Relaxed structures from a DFT study of interstitial Pt in Ga7AlAs8 (F-43m)

They can include metastable forms and reference structures, such as a clean host or a free molecule. Learned potentials proposed many of the starting structures, and made any amorphous part.

A periodic cell (Al4As32Ga28Pt, charge +3, atomic moments summing to 0.6 μB), relaxed in r2SCAN:
65
Lattice="0 11.3396 0 -11.3396 0 0 0 0 11.3396" pbc="T T T"
Ga -2.894 8.503 0.007
As -1.626 1.401 1.422
As -7.074 1.47 1.371
As -9.924 4.324 1.375
As -4.272 4.274 1.392
As -7.094 7.106 1.396
As -1.478 7.08 1.395
As -9.979 9.773 1.383
As -4.324 9.916 1.398
Pt -10.807 0.631 2.209
Ga -8.392 0.065 2.812
Ga -5.67 2.861 2.808
Ga -8.536 5.734 2.804
Ga -2.9 5.709 2.812
Ga -5.703 8.512 2.825
Ga -11.311 3.039 2.866
Ga -0.085 8.446 2.85
Ga -2.961 11.294 2.87
As -7.076 4.323 4.18
As -1.457 9.931 4.229
As -4.322 1.429 4.255
As -1.512 4.278 4.259
As -9.968 7.081 4.251
As -4.289 7.118 4.251
As -7.149 9.915 4.255
As -9.973 1.47 4.408
Ga -5.709 0.011 5.663
Ga -2.893 2.829 5.67
Ga -8.389 2.967 5.675
Al -5.691 5.706 5.657
Ga -0.031 5.68 5.664
Ga -8.573 8.509 5.668
Ga -2.855 8.518 5.657
Al -0.084 11.319 5.707
As -7.093 1.439 7.073
As -1.473 1.434 7.082
As -9.946 4.278 7.061
As -4.288 4.278 7.066
As -7.12 7.115 7.062
As -1.449 7.102 7.074
As -9.968 9.928 7.081
As -4.281 9.934 7.058
Ga -8.537 0.026 8.439
Ga -0.02 2.844 8.446
Ga -2.895 0.042 8.479
Ga -5.683 2.884 8.498
Ga -8.508 5.707 8.486
Ga -2.868 5.695 8.471
Ga -5.682 8.518 8.465
Ga -0.02 8.514 8.491
As -7.075 9.991 9.848
As -4.28 1.445 9.911
As -9.925 1.453 9.855
As -7.133 4.266 9.907
As -1.391 4.308 9.854
As -9.954 7.118 9.909
As -4.288 7.098 9.896
As -1.515 9.906 9.889
Ga -11.314 11.295 11.141
Ga -2.847 2.954 11.221
Ga -8.395 8.506 11.213
Al -5.679 0.024 11.32
Ga -8.546 2.847 11.329
Ga -5.692 5.676 11.297
Al -0.029 5.715 11.324

A periodic cell (Al4As32Ga28Pt, charge +2), relaxed in r2SCAN:
65
Lattice="0 11.3396 0 -11.3396 0 0 0 0 11.3396" pbc="T T T"
As -4.335 4.227 1.206
As -7.11 1.35 1.354
As -1.423 1.437 1.391
As -9.9 4.251 1.38
As -7.127 7.141 1.427
As -1.388 7.065 1.36
As -9.924 9.934 1.374
As -4.247 9.897 1.369
Ga -5.838 2.901 2.697
Ga -11.265 2.804 2.792
Ga -8.532 5.682 2.814
Ga -2.827 5.811 2.833
Ga -11.329 8.509 2.783
Ga -5.667 8.548 2.819
Ga -8.507 11.314 2.815
Ga -2.793 11.281 2.762
Pt -3.447 3.443 3.411
As -4.248 1.284 4.204
As -9.898 1.383 4.228
As -7.126 4.274 4.22
As -9.907 7.129 4.219
As -4.266 7.127 4.249
As -7.077 9.94 4.243
As -1.394 9.902 4.212
As -1.235 4.219 4.31
Ga -8.52 2.842 5.62
Al -5.648 5.641 5.622
Ga -2.84 8.559 5.643
Al -11.316 11.312 5.624
Ga -5.741 0.021 5.724
Ga -11.314 5.844 5.719
Ga -8.481 8.512 5.657
Ga -2.738 2.904 5.809
As -9.936 4.26 7.035
As -7.067 7.066 7.037
As -1.393 1.348 7.075
As -7.118 1.467 7.093
As -4.253 4.271 7.106
As -1.46 7.147 7.105
As -9.907 9.916 7.065
As -4.258 9.948 7.056
Ga -5.677 8.513 8.443
Ga -8.506 0.004 8.482
Ga -11.332 2.846 8.454
Ga -5.659 2.846 8.503
Ga -8.502 5.701 8.467
Ga -2.835 5.678 8.505
Ga -11.322 8.533 8.504
Ga -2.834 11.317 8.497
As -9.923 1.421 9.884
As -4.258 1.389 9.875
As -1.403 4.245 9.868
As -7.08 4.262 9.91
As -9.923 7.078 9.899
As -4.244 7.131 9.87
As -7.083 9.916 9.872
As -1.401 9.933 9.915
Ga -2.823 2.813 11.241
Ga 0.001 0.033 11.323
Ga -8.5 2.844 11.301
Al -11.323 5.634 11.294
Ga -5.745 5.843 11.27
Ga -8.517 8.536 11.289
Ga -2.82 8.506 11.307
Al -5.65 11.313 11.289

A periodic cell (Al4As32Ga28Pt, charge +2), relaxed in r2SCAN with forces of up to 0.22 eV/Å left:
65
Lattice="0 11.3396 0 -11.3396 0 0 0 0 11.3396" pbc="T T T"
Ga -0.065 0.002 0
Ga -2.806 2.838 0.008
Al -5.687 11.324 0.016
Pt -7.905 5.126 0.573
As -7.095 1.393 1.426
As -1.42 1.434 1.439
As -4.238 4.234 1.435
As -10.061 4.264 1.436
As -1.455 7.114 1.414
As -4.238 9.947 1.418
As -9.986 9.972 1.425
As -7.194 7.295 1.539
Ga -2.85 0.031 2.847
Ga -5.716 2.859 2.829
Ga -2.816 5.674 2.835
Ga -0.055 8.549 2.822
Ga -8.517 11.333 2.833
Ga -0.006 2.763 2.928
Ga -5.531 8.53 2.898
Ga -8.498 5.753 3.003
As -4.289 1.442 4.244
As -1.432 4.247 4.25
As -7.105 9.912 4.244
As -9.903 1.385 4.298
As -7.096 4.26 4.296
As -4.228 7.049 4.293
As -10.023 7.135 4.282
As -1.451 9.952 4.264
Ga -5.665 0.011 5.669
Ga -2.85 2.833 5.661
Ga -8.518 2.851 5.69
Al -5.685 5.67 5.698
Ga -0.062 5.677 5.678
Ga -8.514 8.519 5.668
Ga -2.837 8.523 5.683
Al -0.02 11.338 5.69
As -7.105 1.438 7.106
As -1.445 1.424 7.082
As -9.981 4.261 7.057
As -4.237 4.269 7.077
As -7.108 7.104 7.07
As -1.435 7.113 7.098
As -9.935 9.934 7.09
As -4.279 9.93 7.092
Ga -8.57 5.707 8.431
Ga -8.518 0.022 8.505
Ga -5.524 2.772 8.481
Ga -0.053 2.873 8.487
Ga -2.853 5.698 8.501
Ga -11.336 8.512 8.507
Ga -5.732 8.538 8.493
Ga -2.835 11.336 8.498
As -7.184 4.154 9.73
As -10.019 1.409 9.897
As -1.457 4.279 9.915
As -9.938 7.096 9.929
As -4.304 7.122 9.899
As -1.439 9.914 9.909
As -7.118 9.957 9.925
As -4.228 1.385 9.974
Ga -8.494 2.692 11.277
Ga -5.552 5.619 11.31
Al -0.058 5.712 11.319
Ga -2.857 8.514 11.334
Ga -8.573 8.591 11.33

A periodic cell (Al4As32Ga28Pt, charge +1, atomic moments summing to 0.6 μB), relaxed in r2SCAN with forces of up to 0.11 eV/Å left:
65
Lattice="0 11.3396 0 -11.3396 0 0 0 0 11.3396" pbc="T T T"
Ga -5.705 5.682 -0.001
As -9.963 9.957 1.233
As -7.062 1.405 1.369
As -1.481 1.453 1.445
As -9.932 4.217 1.387
As -4.281 4.255 1.398
As -1.446 7.021 1.371
As -7.117 7.095 1.42
As -4.248 9.905 1.388
Ga -0.172 8.568 2.701
Ga -8.512 0.092 2.794
Ga -5.672 2.821 2.813
Ga -0.009 2.848 2.835
Ga -8.488 5.592 2.8
Ga -2.858 5.646 2.828
Ga -5.635 8.485 2.812
Ga -2.888 11.336 2.829
Pt -9.207 9.053 3.485
As -9.941 1.424 4.244
As -4.263 1.431 4.246
As -7.08 4.21 4.237
As -1.439 4.245 4.248
As -4.261 7.055 4.242
As -1.48 9.924 4.234
As -9.932 6.884 4.279
As -6.953 9.943 4.266
Al -5.662 5.626 5.641
Ga -2.882 8.504 5.645
Al -11.327 11.29 5.628
Ga -5.665 0.11 5.735
Ga -8.531 2.845 5.655
Ga -2.83 2.816 5.67
Ga -0.116 5.65 5.743
Ga -8.422 8.537 5.806
As -7.138 1.448 7.117
As -1.403 1.383 7.053
As -4.248 4.235 7.079
As -9.946 4.255 7.072
As -7.06 7.023 7.092
As -1.472 7.122 7.107
As -9.93 9.924 7.116
As -4.281 9.922 7.072
Ga -2.841 0.005 8.479
Ga -5.671 2.844 8.508
Ga -0.014 2.823 8.47
Ga -8.522 5.646 8.498
Ga -2.853 5.658 8.505
Ga -5.667 8.498 8.49
Ga -0.004 8.504 8.512
Ga -8.525 11.337 8.523
As -9.941 1.432 9.906
As -4.266 1.399 9.905
As -7.095 4.249 9.917
As -1.431 4.228 9.898
As -9.94 7.056 9.897
As -4.269 7.072 9.917
As -7.086 9.907 9.889
As -1.433 9.92 9.913
Ga -0.112 0.122 11.294
Ga -8.507 2.823 11.319
Ga -2.874 2.845 11.317
Al -11.336 5.63 11.306
Ga -8.507 8.48 11.271
Ga -2.84 8.498 11.316
Al -5.666 11.302 11.307

A periodic cell (Al4As32Ga28Pt, charge +1, atomic moments summing to 0.6 μB), relaxed in r2SCAN with forces of up to 0.14 eV/Å left:
65
Lattice="0 11.3396 0 -11.3396 0 0 0 0 11.3396" pbc="T T T"
Ga -2.843 2.818 0.004
Al -11.333 5.665 0.026
Ga -8.503 8.495 0.024
Ga -2.853 8.498 0
Al -5.65 11.335 0.025
As -7.087 1.418 1.41
As -1.422 1.414 1.416
As -4.265 4.243 1.403
As -9.91 4.253 1.432
As -7.07 7.081 1.408
As -1.438 7.082 1.394
As -9.925 9.939 1.395
As -4.238 9.923 1.428
Ga -8.521 0.019 2.82
Ga -11.333 2.835 2.821
Ga -5.653 2.812 2.83
Ga -8.383 5.589 2.815
Ga -2.861 5.685 2.809
Ga -5.674 8.509 2.817
Ga -0.014 8.511 2.77
Ga -2.812 11.326 2.844
As -9.892 7.069 4.102
As -9.944 1.416 4.24
As -4.244 1.402 4.247
As -1.466 4.238 4.217
As -4.3 7.071 4.225
As -7.09 9.944 4.219
As -7.052 4.202 4.291
As -1.409 9.893 4.256
Ga -11.281 5.524 5.575
Ga -2.922 8.521 5.622
Ga -5.68 0.007 5.659
Al -0.018 0.013 5.66
Ga -8.511 2.791 5.668
Ga -2.849 2.827 5.671
Al -5.658 5.658 5.686
Ga -8.422 8.515 5.664
Pt -10.857 7.863 6.332
As -7.072 1.418 7.092
As -1.429 1.42 7.075
As -9.905 4.208 7.088
As -4.245 4.244 7.097
As -1.646 7.043 7.078
As -7.07 7.08 7.09
As -4.281 9.941 7.08
As -9.852 10.084 7.101
Ga -2.858 0.026 8.485
Ga -11.336 2.807 8.49
Ga -5.671 2.843 8.507
Ga -8.525 5.691 8.49
Ga -5.65 8.493 8.499
Ga -8.38 0.037 8.611
Ga -2.851 5.562 8.609
Ga -11.253 8.626 8.651
As -9.921 1.415 9.928
As -4.27 1.418 9.927
As -7.103 4.261 9.905
As -4.252 7.072 9.924
As -1.468 9.951 9.929
As -1.375 4.207 9.961
As -9.916 7.08 9.966
As -7.042 9.882 9.967
Ga 0 0.009 11.334
Ga -8.494 2.842 11.338
Ga -5.678 5.661 11.326

A periodic cell (Al4As32Ga28Pt), relaxed in r2SCAN with forces of up to 0.10 eV/Å left:
65
Lattice="0 11.3396 0 -11.3396 0 0 0 0 11.3396" pbc="T T T"
Al -5.656 -0.001 0.034
Ga -8.483 2.846 0.005
Al -11.284 5.609 0.016
As -1.327 7.141 1.275
As -7.067 1.44 1.425
As -1.417 1.471 1.4
As -4.278 4.28 1.379
As -7.107 7.118 1.407
As -4.235 9.927 1.449
As -9.884 9.996 1.376
As -9.89 4.236 1.457
Ga -8.506 0.055 2.843
Ga -2.828 0.072 2.823
Ga -5.669 2.875 2.836
Ga -2.865 5.593 2.824
Ga -8.478 5.684 2.848
Ga -5.707 8.524 2.843
Ga -11.22 8.563 2.797
Ga -11.331 2.829 2.859
Pt -2.258 7.876 3.513
As -9.888 7.113 4.249
As -1.314 10.107 4.217
As -9.927 1.425 4.291
As -4.255 1.461 4.252
As -1.411 4.246 4.255
As -7.08 4.265 4.273
As -4.449 7.057 4.32
As -7.103 9.968 4.253
Ga -0.028 5.733 5.645
Ga -5.686 0.055 5.655
Ga -2.814 2.839 5.677
Ga -8.52 2.871 5.672
Ga -8.477 8.517 5.676
Al -11.283 0.015 5.764
Al -5.69 5.602 5.769
Ga -2.843 8.57 5.791
As -1.399 1.444 7.106
As -7.097 1.455 7.093
As -4.217 4.237 7.129
As -9.937 4.306 7.071
As -7.084 7.098 7.106
As -1.408 7.12 7.136
As -9.892 9.905 7.131
As -4.277 9.998 7.1
Ga -8.484 0.017 8.518
Ga -2.834 0.056 8.51
Ga -5.668 2.843 8.526
Ga -11.328 2.877 8.501
Ga -8.519 5.701 8.507
Ga -2.822 5.694 8.528
Ga -5.668 8.53 8.498
Ga -11.329 8.513 8.555
As -4.264 1.428 9.949
As -9.909 1.451 9.913
As -7.091 4.28 9.92
As -1.405 4.271 9.93
As -4.251 7.122 9.914
As -7.065 9.945 9.931
As -1.416 9.978 9.91
As -9.924 7.083 9.954
Ga -0.003 0.053 11.327
Ga -2.836 2.867 11.323
Ga -5.687 5.724 11.322
Ga -8.502 8.53 11.32
Ga -2.827 8.551 11.309

A periodic cell (Al4As32Ga28Pt), relaxed in r2SCAN with forces of up to 0.13 eV/Å left:
65
Lattice="0 11.3396 0 -11.3396 0 0 0 0 11.3396" pbc="T T T"
Ga -2.888 2.843 0.014
Ga -8.534 8.538 0.014
Ga -2.823 8.465 0.013
Al -5.648 11.295 0.003
Ga -8.477 2.779 0.129
Ga -5.694 5.735 0.101
Ga -0.099 11.328 0.099
As -7.041 1.367 1.443
As -4.275 4.261 1.446
As -1.377 7.032 1.382
As -9.95 9.928 1.449
As -4.235 9.893 1.434
As -1.472 1.454 1.47
As -9.915 4.238 1.484
As -7.141 7.127 1.474
Ga -2.827 5.675 2.828
Ga -0.008 8.467 2.827
Ga -8.515 11.336 2.845
Ga -5.665 2.829 2.852
Ga -0.01 2.84 2.881
Ga -8.523 5.671 2.89
Ga -5.675 8.518 2.868
Ga -2.856 11.332 2.866
As -1.425 9.895 4.246
As -9.93 1.399 4.262
As -4.279 1.403 4.285
As -7.08 4.239 4.255
As -1.445 4.258 4.271
As -9.953 7.086 4.286
As -4.253 7.08 4.255
As -7.1 9.936 4.277
Ga -5.717 0.019 5.719
Ga -8.516 2.836 5.655
Ga -2.846 2.828 5.669
Al -5.654 5.643 5.659
Ga -0.109 5.74 5.685
Ga -8.512 8.502 5.67
Ga -2.867 8.521 5.677
Al -11.33 11.298 5.654
As -9.93 4.331 6.948
As -1.438 1.363 7.046
As -7.033 7.115 7.046
As -7.13 1.44 7.131
As -4.25 4.239 7.086
As -1.478 7.124 7.143
As -9.924 9.904 7.088
As -4.271 9.94 7.103
Ga -5.652 2.832 8.517
Ga -0.139 2.777 8.48
Ga -2.886 5.668 8.533
Ga -8.458 5.803 8.467
Ga -5.66 8.507 8.519
Ga -0.011 8.531 8.531
Ga -8.511 11.302 8.522
Ga -2.842 11.335 8.522
Pt -9.312 3.599 9.272
As -4.262 1.396 9.936
As -1.482 4.235 9.923
As -6.962 4.303 9.943
As -9.924 7.126 9.928
As -7.08 9.904 9.933
As -9.96 1.253 9.992
As -4.284 7.083 9.957
As -1.443 9.923 9.951
Al -11.279 5.586 11.282

A periodic cell (Al4As32Ga28Pt, charge +2), relaxed in r2SCAN with forces of up to 0.19 eV/Å left:
65
Lattice="0 11.3396 0 -11.3396 0 0 0 0 11.3396" pbc="T T T"
Ga -8.485 2.834 0.008
Al -0.037 5.618 0.037
Ga -2.831 8.534 0
Al -5.718 11.281 0.034
As -4.463 4.123 1.298
As -1.47 1.304 1.447
As -7.131 1.366 1.417
As -9.883 4.258 1.42
As -7.108 7.12 1.43
As -1.385 7.138 1.398
As -9.935 9.935 1.408
As -4.274 9.886 1.428
Pt -2.246 3.523 2.207
Ga -8.478 5.668 2.836
Ga -11.334 8.545 2.834
Ga -8.499 11.286 2.838
Ga -5.754 2.76 2.863
Ga -2.759 5.831 2.875
Ga -5.674 8.495 2.853
Ga -2.887 11.266 2.886
Ga -11.167 2.892 2.952
As -9.891 7.124 4.22
As -9.917 1.308 4.288
As -4.258 1.409 4.261
As -7.114 4.226 4.261
As -4.292 7.024 4.277
As -7.071 9.905 4.275
As -1.434 9.886 4.276
As -1.321 4.171 4.453
Ga -5.677 0.008 5.68
Ga -8.528 2.818 5.668
Al -5.703 5.607 5.702
Ga -11.274 5.829 5.719
Ga -8.492 8.506 5.688
Ga -2.864 8.489 5.671
Al -0.034 11.287 5.712
Ga -2.859 2.77 5.751
As -7.103 1.409 7.095
As -1.42 1.369 7.126
As -9.94 4.242 7.068
As -4.26 4.232 7.111
As -7.092 7.067 7.095
As -1.438 7.125 7.113
As -9.921 9.895 7.11
As -4.276 9.902 7.073
Ga -5.676 2.827 8.515
Ga -0.011 2.833 8.486
Ga -8.507 5.669 8.512
Ga -2.834 5.663 8.488
Ga -5.684 8.503 8.499
Ga -8.504 11.326 8.505
Ga -2.833 11.283 8.5
Ga -11.323 8.502 8.552
As -4.317 1.297 9.891
As -9.896 1.452 9.895
As -7.066 4.247 9.94
As -1.422 4.249 9.886
As -9.947 7.03 9.945
As -4.22 7.118 9.896
As -7.116 9.889 9.92
As -1.405 9.936 9.942
Ga -2.932 2.833 11.152
Ga -11.281 0.042 11.298
Ga -5.685 5.805 11.306
Ga -8.552 8.496 11.331

A periodic cell (Al8As64Ga56Pt, charge +2), relaxed in r2SCAN:
129
Lattice="-11.3396 0 11.3396 0 11.3396 11.3396 -11.3396 11.3396 0" pbc="T T T"
Ga -2.816 2.827 0.014
Ga -5.65 5.665 0.013
Ga -8.484 8.485 0.009
As -1.397 1.409 1.428
As -4.233 4.248 1.424
As -7.066 7.079 1.429
As -9.892 9.923 1.415
Ga -5.659 2.837 2.838
Ga -8.48 5.658 2.842
Ga -5.644 8.491 2.846
Ga -14.165 11.341 2.844
Ga -11.298 8.52 2.86
As -9.93 12.72 4.235
As -4.238 1.421 4.254
As -7.068 4.248 4.264
As -1.404 4.248 4.255
As -9.895 7.083 4.256
As -4.23 7.078 4.26
As -12.748 9.914 4.256
As -7.067 9.912 4.256
Ga -8.479 2.827 5.677
Ga -11.292 5.66 5.679
Al -5.656 5.671 5.671
Ga -8.49 8.5 5.68
Ga -2.814 8.485 5.679
Ga -16.99 11.346 5.67
Al -11.337 11.323 5.681
Ga -5.647 11.294 5.69
Ga -8.529 14.024 5.735
Ga -14.16 14.172 5.673
Ga -14.089 8.502 5.76
As -7.066 1.409 7.1
As -9.897 4.24 7.098
As -4.24 4.251 7.081
As -12.713 7.047 7.123
As -7.071 7.086 7.086
As -1.394 7.071 7.099
As -15.58 9.92 7.091
As -9.911 9.92 7.085
As -4.219 9.909 7.1
As -7.036 12.717 7.129
As -12.737 12.759 7.086
As -9.89 15.592 7.08
Ga -11.326 2.833 8.513
Ga -14.155 5.655 8.547
Ga -8.493 5.676 8.498
Ga -16.985 8.525 8.543
Ga -11.307 8.502 8.52
Ga -5.666 8.513 8.496
Ga -19.826 11.333 8.516
Ga -14.144 11.323 8.491
Ga -8.493 11.311 8.522
Ga -16.988 14.178 8.499
Ga -11.318 14.154 8.508
Ga -5.641 14.161 8.547
Ga -14.163 16.991 8.501
As -9.905 1.415 9.929
As -12.733 4.242 9.944
As -7.078 4.255 9.906
As -15.576 7.087 9.937
As -9.903 7.08 9.928
As -4.232 7.105 9.893
As -12.738 9.915 9.923
As -7.068 9.915 9.935
As -1.394 9.928 9.922
As -15.589 12.718 9.894
As -4.222 12.746 9.935
As -9.899 12.756 9.927
As -12.744 15.585 9.933
As -7.067 15.593 9.931
As -9.905 18.42 9.92
As -18.414 9.932 9.951
Ga -8.504 2.86 11.334
Al -11.335 5.679 11.34
Ga -5.667 5.699 11.283
Ga -14.159 8.502 11.348
Ga -8.488 8.492 11.339
Ga -2.844 8.524 11.323
Ga -22.659 11.336 11.349
Ga -11.304 11.312 11.335
Al -5.67 11.359 11.331
Ga -14.092 14.02 11.295
Ga -8.492 14.18 11.345
Al -11.32 16.999 11.344
Al -16.991 11.338 11.36
As -15.496 15.607 12.582
As -9.932 4.257 12.748
As -4.239 9.96 12.735
As -12.711 18.496 12.731
As -12.745 7.09 12.762
As -7.069 7.084 12.764
As -15.58 9.918 12.764
As -9.897 9.912 12.76
As -12.703 12.714 12.793
As -18.422 12.786 12.756
As -7.076 12.768 12.756
As -9.908 15.595 12.761
Ga -5.698 8.586 14.136
Ga -13.984 16.936 14.074
Ga -14.157 5.669 14.177
Ga -8.56 5.7 14.161
Ga -11.342 8.517 14.171
Ga -19.818 11.323 14.182
Ga -14.146 11.293 14.187
Ga -8.497 11.357 14.163
Ga -17.008 14.066 14.241
Ga -22.669 14.176 14.178
Ga -11.282 14.158 14.189
Pt -16.359 16.438 14.807
As -9.939 7.113 15.6
As -12.735 9.913 15.619
As -7.097 9.957 15.6
As -15.556 12.717 15.622
As -9.895 12.745 15.61
As -12.695 15.57 15.608
As -15.579 18.597 15.57
As -18.594 15.633 15.684
Ga -8.513 8.524 17.004
Al -11.33 11.347 17.02
Ga -14.176 14.193 17.017
Ga -22.668 16.999 17.008
Al -17.074 16.948 17.146
As -9.917 9.932 18.44
As -12.745 12.771 18.426
As -18.419 18.492 18.449
As -15.575 15.585 18.477
Ga -14.151 11.345 19.844
Ga -19.816 17 19.848
Ga -22.663 19.837 19.849

A periodic cell (Al8As64Ga56Pt, charge +1, atomic moments summing to 0.6 μB), relaxed in r2SCAN:
129
Lattice="-11.3396 0 11.3396 0 11.3396 11.3396 -11.3396 11.3396 0" pbc="T T T"
Ga -2.815 2.825 0.013
Ga -5.654 5.667 0.012
Ga -8.486 8.493 0.006
As -1.397 1.407 1.43
As -4.235 4.245 1.423
As -7.072 7.08 1.427
As -9.901 9.92 1.416
Ga -5.659 2.836 2.84
Ga -8.486 5.659 2.844
Ga -14.163 11.337 2.844
Ga -8.49 11.326 2.843
Ga -11.307 8.515 2.853
As -9.925 12.729 4.246
As -4.239 1.416 4.257
As -7.07 4.248 4.265
As -1.405 4.249 4.257
As -9.9 7.085 4.258
As -4.235 7.081 4.261
As -12.737 9.922 4.26
As -7.072 9.912 4.255
Ga -8.48 2.825 5.681
Ga -11.297 5.657 5.675
Al -5.66 5.675 5.673
Ga -14.074 8.508 5.75
Ga -8.493 8.505 5.68
Ga -2.812 8.487 5.68
Ga -16.992 11.34 5.674
Al -11.333 11.335 5.681
Ga -5.646 11.304 5.677
Ga -8.509 14.049 5.726
Ga -14.162 14.173 5.677
Ga -11.325 16.998 5.673
As -7.07 1.404 7.102
As -9.903 4.236 7.098
As -4.244 4.254 7.085
As -12.708 7.048 7.125
As -7.077 7.089 7.089
As -1.393 7.072 7.099
As -15.575 9.915 7.089
As -9.913 9.923 7.09
As -4.224 9.911 7.095
As -7.038 12.719 7.125
As -12.741 12.758 7.089
As -9.891 15.582 7.081
Ga -14.16 5.653 8.537
Ga -8.5 5.674 8.498
Ga -16.993 8.522 8.531
Ga -11.308 8.503 8.522
Ga -5.664 8.512 8.498
Ga -19.836 11.331 8.516
Ga -14.149 11.323 8.493
Ga -8.491 11.313 8.524
Ga -16.992 14.175 8.502
Ga -11.312 14.162 8.5
Ga -5.641 14.171 8.54
Ga -14.159 16.994 8.504
Ga -8.493 17.002 8.512
Ga -11.324 19.839 8.512
As -9.917 1.415 9.924
As -12.737 4.244 9.941
As -7.086 4.252 9.905
As -15.581 7.087 9.932
As -9.903 7.082 9.933
As -4.236 7.098 9.897
As -18.417 9.931 9.945
As -12.74 9.915 9.926
As -7.069 9.913 9.938
As -1.403 9.925 9.921
As -15.583 12.723 9.899
As -4.229 12.747 9.936
As -9.902 12.752 9.925
As -12.726 15.586 9.922
As -7.073 15.594 9.931
As -9.91 18.421 9.929
Ga -8.516 2.858 11.327
Al -11.338 5.681 11.339
Ga -5.665 5.684 11.289
Ga -14.165 8.506 11.345
Ga -2.847 8.525 11.324
Ga -22.665 11.335 11.345
Ga -11.301 11.312 11.337
Al -5.667 11.355 11.337
Ga -14.057 14.029 11.277
Ga -8.493 14.177 11.344
Al -11.324 17.007 11.345
Ga -8.477 8.485 11.35
Al -16.998 11.344 11.351
As -15.513 15.554 12.564
As -4.246 9.949 12.745
As -18.443 12.77 12.744
As -12.726 18.482 12.735
As -9.934 4.26 12.75
As -12.752 7.09 12.759
As -7.061 7.071 12.773
As -15.587 9.922 12.759
As -9.896 9.906 12.761
As -12.696 12.71 12.793
As -7.078 12.763 12.759
As -9.908 15.596 12.758
Ga -16.968 14.071 14.149
Ga -14.012 16.93 14.064
Ga -14.162 5.669 14.178
Ga -8.551 5.692 14.17
Ga -16.99 8.495 14.18
Ga -11.343 8.513 14.172
Ga -5.692 8.57 14.157
Ga -14.152 11.299 14.187
Ga -8.502 11.351 14.17
Ga -22.668 14.176 14.18
Ga -11.282 14.161 14.189
Pt -16.337 16.411 14.81
As -9.941 7.108 15.599
As -12.736 9.914 15.613
As -7.1 9.951 15.601
As -15.565 12.72 15.604
As -9.898 12.744 15.611
As -12.701 15.57 15.599
As -15.614 18.595 15.639
As -18.577 15.637 15.681
Ga -8.518 8.525 17.008
Al -11.34 11.352 17.021
Ga -14.191 14.202 17.002
Al -17.065 17.004 17.123
As -9.928 9.934 18.436
As -12.764 12.775 18.418
As -15.589 15.598 18.465
As -18.444 18.486 18.463
Ga -14.157 11.345 19.842
Ga -11.339 14.167 19.846

A periodic cell (Al8As64Ga56Pt), relaxed in r2SCAN:
129
Lattice="-11.3396 0 11.3396 0 11.3396 11.3396 -11.3396 11.3396 0" pbc="T T T"
Ga -2.832 2.831 0.004
As -1.415 1.411 1.421
As -4.255 4.251 1.417
As -7.089 7.083 1.414
As -9.924 9.918 1.408
Ga -0.002 2.835 2.837
Ga -11.337 8.513 2.833
Ga -5.667 8.497 2.83
Ga -8.519 11.325 2.838
As -9.922 7.087 4.246
As -7.092 9.909 4.247
As -4.255 1.416 4.253
As -7.085 4.253 4.252
As -1.42 4.252 4.254
As -4.255 7.08 4.253
As -12.749 9.926 4.253
As -9.935 12.739 4.251
Ga -8.493 2.829 5.671
Ga -11.319 5.659 5.668
Al -5.67 5.666 5.669
Ga -14.097 8.514 5.73
Ga -8.512 8.502 5.671
Ga -2.828 8.486 5.672
Al -11.341 11.333 5.67
Ga -5.66 11.305 5.668
Ga -8.517 14.071 5.734
Ga -14.172 14.168 5.672
Ga -11.333 17 5.668
As -7.078 1.409 7.092
As -9.916 4.243 7.087
As -4.25 4.25 7.083
As -12.726 7.057 7.117
As -7.089 7.085 7.077
As -1.409 7.072 7.092
As -15.587 9.914 7.087
As -9.925 9.921 7.09
As -4.242 9.91 7.088
As -12.752 12.749 7.082
As -7.054 12.714 7.121
As -9.914 15.575 7.083
Ga -14.183 5.659 8.524
Ga -8.51 5.672 8.495
Ga -17.019 8.518 8.512
Ga -11.32 8.498 8.522
Ga -5.673 8.506 8.493
Ga 0 8.504 8.504
Ga -14.171 11.33 8.492
Ga -8.501 11.313 8.524
Ga -16.998 14.17 8.502
Ga -11.331 14.169 8.492
Ga -5.662 14.183 8.523
Ga -14.173 16.998 8.506
Ga -8.515 17.015 8.5
As -9.938 1.42 9.908
As -12.758 4.249 9.927
As -7.095 4.252 9.897
As -15.6 7.094 9.923
As -9.913 7.079 9.935
As -4.252 7.1 9.898
As -18.43 9.932 9.931
As -12.755 9.918 9.919
As -7.08 9.907 9.935
As -1.419 9.935 9.906
As -15.586 12.734 9.911
As -9.921 12.75 9.919
As -4.251 12.757 9.927
As -12.735 15.581 9.907
As -7.1 15.596 9.923
As -9.93 18.423 9.926
Ga -8.535 2.862 11.314
Al -11.35 5.67 11.335
Ga -5.661 5.666 11.295
Ga -14.175 8.503 11.337
Ga -2.854 8.531 11.318
Al -17.007 11.337 11.336
Ga -11.314 11.31 11.336
Al -5.674 11.348 11.334
Ga -14.069 14.07 11.29
Ga -8.511 14.173 11.339
Al -11.344 17.007 11.334
Ga -5.672 17.007 11.336
Ga -8.505 19.84 11.333
Ga -8.477 8.474 11.357
As -15.509 15.554 12.558
As -4.259 9.943 12.746
As -18.484 12.736 12.713
As -12.747 18.469 12.722
As -9.945 4.258 12.75
As -12.76 7.087 12.752
As -7.061 7.056 12.775
As -15.595 9.918 12.751
As -9.905 9.902 12.757
As -12.715 12.711 12.78
As -7.091 12.758 12.753
As -9.926 15.596 12.751
Ga -17.018 14.031 14.101
Ga -14.086 17.036 14.135
Ga -14.175 5.67 14.171
Ga -8.553 5.683 14.18
Ga -11.353 8.512 14.171
Ga -5.678 8.542 14.171
Ga -14.167 11.304 14.182
Ga -8.514 11.349 14.172
Ga -2.837 11.338 14.177
Ga -11.317 14.172 14.181
Ga -5.674 14.172 14.172
Ga -8.505 17.005 14.171
Pt -16.375 16.259 14.809
As -9.952 7.109 15.592
As -12.754 9.912 15.604
As -7.105 9.942 15.591
As -15.593 12.707 15.584
As -9.92 12.755 15.603
As -12.73 15.597 15.584
As -15.597 18.559 15.642
As -18.606 15.632 15.698
Ga -8.53 8.528 17.006
Al -11.357 11.354 17.012
Ga -14.226 14.217 16.974
Ga -17.005 22.673 17.007
Al -17.051 17.059 17.075
As -9.942 9.942 18.43
As -12.788 12.786 18.395
As -15.614 15.614 18.447
As -18.463 18.474 18.449
Ga -8.508 11.339 19.845
Ga -14.175 11.357 19.829
Ga -11.36 14.174 19.828
Ga -11.343 11.34 22.673
